First-principles data

Co₂OsSi₄ (cobalt osmium silicide) [I4₁/a, no. 88] was studied in r²SCAN, where its formation energy equals -0.34 eV per atom.

Within r²SCAN, a (0001) slab of GaAlO₃ (gallium aluminum oxide) [R3̄, no. 148] is found to have an ionization energy of 6.77 eV.